Computed values

| Crystal | Symmetry | Case | Theory | Calculated minimum direct band gap [eV] |
|---|---|---|---|---|
| YTlS<sub>2</sub> | R-3m | cell parameters taken from YTlSe<sub>2</sub> | HSE06 | 3.183 |
| cubic Rb<sub>2</sub>SiF<sub>6</sub> | - | - | HSE06 | 9.352 |